Computed values

sodalite-type Li₄Al₃Si₃O₁₂Cl was studied in r2SCAN (remark: signs depend on the cell's orientation), where its second-harmonic coefficient (d14) equals 0.21 pm/V.